First-principles data

Q: What does MACE-MPA-0+D3(BJ) (machine-learned potential) give for orthorhombic ordered MoS0.5Se1.5 in Pmn21, no. 31?
A: The volume is 19.7 Å³ per atom.

Q: What does rSCAN give for Sn2Si3Ge5 in I-4m2 (-2.4% biaxial strain in the (001) plane)?
A: The volume is 23.4 Å³ per atom.

Q: What does PBE give for rhombohedral La4Se3 in R-3m, no. 166?
A: The volume is 31.6 Å³ per atom.

Q: What does rev-vdW-DF2 give for orthorhombic ordered Sn0.5Si0.5O2 in Cmmm, no. 65?
A: The volume is 10.2 Å³ per atom.